α-aluminum oxide, diffusion of interstitial Mg, path: the lowest for long-range travel, charge +2
functional: PBEsol
remark: not checked against measurements
lowest principal value of the saddle's elastic dipole less the ground state's orientation average (positive if it expands the crystal): 5.7 eV
middle principal value of the saddle's elastic dipole less the ground state's orientation average (positive if it expands the crystal): 9.6 eV
highest principal value of the saddle's elastic dipole less the ground state's orientation average (positive if it expands the crystal): 29.1 eV

Ge–Hg pair (neutral atoms, isolated), lowest electronic state found, relative to the separate atoms
functional: scalar-relativistic r²SCAN
remark: not checked against measurements
interaction energy (0.35 Å apart): 8836.3 eV
interaction energy (0.4 Å apart): 6074.7 eV
interaction energy (0.45 Å apart): 4293.8 eV
interaction energy (0.5 Å apart): 3071.2 eV
interaction energy (0.6 Å apart): 1615.0 eV
interaction energy (0.7 Å apart): 910.8 eV

dissociation of adsorbed CH3CHCH3 into adsorbed CH3CCH3 and H on the N/Ti-terminated TiN(100) surface
functional: harmonic transition-state theory on optB88-vdW//rev-vdW-DF2
remark: the same calculation in rev-vdW-DF2 missed its lab check on barriers
log10 of the forward rate constant in s⁻¹ (200 °C): -3.7
log10 of the forward rate constant in s⁻¹ (300 °C): -0.7
log10 of the forward rate constant in s⁻¹ (400 °C): 1.5
log10 of the backward rate constant in s⁻¹ (300 °C, per site at unit coverages): 12.1

clean (0001) surface of ruthenium, inhibitor layer of 1-hexene (bound by BuCHCH2 → C6H11* + ½ H2), 1.57 nm² cell
functional: rev-vdW-DF2//r²SCAN+rVV10
remark: r2SCAN+rVV10 missed its lab check on layers' densities and losses; the full layer's count is a toss-up
reaction energy per added molecule (from 3.8 to 4.4 per nm²): -1.07 eV
reaction energy per added molecule (from 4.4 to 5.1 per nm²): -0.08 eV

In-Ga-Zn oxide (amorphous, 1:3:2 metal atomic ratio), O atom (bonded to 1 In and 2 Zn at 1.87 to 2.09 Å), defect-free, quenched sample 5
functional: r²SCAN
remark: such values missed their lab check; a learned potential made the glass
quadrupole coupling C_Q of ¹⁷O: 4.48 MHz
field-gradient asymmetry η: 0.30

gas-phase dissociation BCl2(OH)⁻ → BCl(OH)⁻ (as loosely held pieces) + Cl
functional: ωB97M-V//ωB97X-D3(BJ)
remark: not checked against measurements; the ion is at best metastable
dissociation energy at 0 K: 2.79 eV

Si(100)-(2×1), with one H on each dimer atom, reaction Mo(NMe2)4 → Mo(NMe2)3* + NMe2* (opening one of the surface's Si-Si bonds; Mo(NMe2)4 = tetrakis(dimethylamido)molybdenum), 1.18 nm² cell, gas at 10 Pa
functional: transition-state theory on r²SCAN+rVV10
remark: this method missed its lab check on sticking probabilities; a higher saddle may lie on the way; a structure isn't fully relaxed; an electron probably moves on adsorption; an unconfirmed saddle; crowded by its periodic images; the product can fall back, so it assumes a further step that takes 1 s; with estimated vibrations
log10 of the net rate per site in s⁻¹, ignoring competing reactions (150 °C): -9.1
log10 of the net rate per site in s⁻¹, ignoring competing reactions (250 °C): -10.1
log10 of the net rate per site in s⁻¹, ignoring competing reactions (350 °C): -10.7
log10 of the net rate per site in s⁻¹, ignoring competing reactions (450 °C): -11.2

[Hf(SO3)(OH)2(H2O)3](aq), pentagonal bipyramidal, singlet, ligand bound by 2 O; ligand, in any protonation state: sulfite
functional: ωB97M-V/SMD//B3LYP-D4 with no outer waters
HOMO energy: -9.197 eV
LUMO energy (may be a diffuse state): 0.603 eV
continuum solvation energy: -252.1 kJ/mol
dipole moment: 17.78 D

Kr–Xe pair (neutral atoms, isolated), lowest electronic state found
functional: scalar-relativistic r²SCAN
energy of the next electron configuration found above the lowest (1.6 Å apart): 0.56 eV

the reaction Ir(MeCp)(chd)* → Ir(cyclo[CH2CHCHCHCHCH])(MeCp)* + H* on Ir(111) precovered with 5.6 NH per nm², 1.61 nm² cell, chd: 1,3-cyclohexadiene
functional: r²SCAN+rVV10//rev-vdW-DF2
remark: the same calculation in rev-vdW-DF2 missed its lab check on clean surfaces' barriers; the layer has a lower arrangement that the search missed; the search may have missed a lower arrangement of the layer
activation barrier from the adsorbed reactant: 1.11 eV
energy of the transition state relative to the gas-phase reactant: -0.10 eV

Zn_Ta defect 4.0 Å beneath the Al-terminated (110) surface of Al3Ta
functional: r²SCAN+rVV10 on rescaled rev-vdW-DF2 geometries
remark: the same calculation in rev-vdW-DF2 missed its lab check on pure metals
substitution energy (Zn taken from solid Zn, Ta returned to solid Ta): 2.20 eV

Co(CH3CH(CH3)NC(CH2)NCH(CH3)CH3)(iPr-amd) adsorbed on Si-terminated CoSi2(111), iPr-amd: N,N'-diisopropylacetamidinate
functional: optB88-vdW//rev-vdW-DF2
remark: the same calculation in rev-vdW-DF2 missed its lab check
formation energy (against Co(s), CH4(g), NH3(g) and H2(g)): 11.72 eV